Computed values

r²SCAN gives the interface between a-Si0.8Ti0.2O2 and 1L MoTe2 (remark: a learned potential made the glass; this method failed its lab check) an insulator density of 2.360 g/cm³ and an insulator's optical permittivity of 2.444. r2SCAN+rVV10 predicts that a SrTiO3(100) (Pm-3m)/CaMg2Sb2(0001) (P-3m1) stack has a work of separation of 1.32 J/m², a shortest distance across of 2.04 Å and an interface dipole of -0.08 eV. r2SCAN+rVV10 gives Cu(111)/Sr2TiO4(001) a spacing of 2.58 Å. r2SCAN+rVV10 predicts that a Sr2Nb5O9(001) (P4/mmm)/ZnSnP2(100) (I-42d) stack (remark: this method failed a lab check: work of separation) has a work of separation of 1.07 J/m². r2SCAN with HSE06 band edges gives WSi2/Si(111), with S segregation (remark: this method failed its lab check) an electron barrier of 0.38 eV and a hole barrier of 0.74 eV. r2SCAN with HSE06 band edges gives the Rh3Nb–a-Al2O3 interface (remark: a learned potential made the glass; doubtful) a hole barrier of 3.806 eV. dielectric-dependent PBE0 predicts that the interface between a-TiO2 and 1L WSe2 (remark: a learned potential made the glass; this method failed its lab check) has a theoretical insulator gap of 4.660 eV. r2SCAN+rVV10 with HSE06 band edges predicts that P63/mmc MoTe2(0001) on P63/mmc Na3P(0001) has a valence offset (film less substrate) of -0.46 eV and a conduction offset (film less substrate) of -0.40 eV. r2SCAN+rVV10 with HSE06 band edges predicts that HfO2(110) (Pca2_1) covered by Ca2Al2O5(010) (Ima2) has a valence offset (film less substrate) of 0.59 eV and a conduction offset (film less substrate) of -0.16 eV. HSE06+SOC predicts that the In0.625Al0.375As0.6875Sb0.3125–In0.875Ga0.125As0.8125Sb0.1875 heterointerface grown on InAs(001) has an electron barrier from the first layer into the second of -0.543 eV, a hole barrier from the first layer into the second of -0.075 eV, a theoretical first layer's gap of 0.767 eV and a theoretical second layer's gap of 0.149 eV. r2SCAN with hybrid band edges gives the interface between a-Al2Sr2O5 and 4H-SiC (remark: a learned potential made the glass; this method failed a lab check: barrier for electrons) an electron barrier of 0.738 eV. r2SCAN+rVV10 with HSE06 band edges predicts that Pt3Sn(111) on KCl(001) (rock salt structure) has an electron barrier of 3.42 eV. r2SCAN+rVV10 gives Immm Ti3B4(001) on F-43m ScAuSn(110) (remark: this method failed a lab check: work of separation) a work of separation of 2.53 J/m². r2SCAN+rVV10 predicts that a Bi(0001) (R-3m)/RbHoS2(10-14) (R-3m) stack has a shortest distance across of 3.50 Å and an interface dipole of 0.56 eV. r²SCAN gives the crystalline Mo3AlN4–a-HfSiO4 interface, with 4.5 interfacial O atoms per nm² (remark: a learned potential made the glass; this method failed its lab check) an effective work function of 5.021 eV. r2SCAN+rVV10 with HSE06 band edges predicts that Sr3GeO(010) (Pnma) covered by CaMoO4(001) (I4_1/a) has a valence offset (film less substrate) of -4.60 eV and a conduction offset (film less substrate) of -0.43 eV.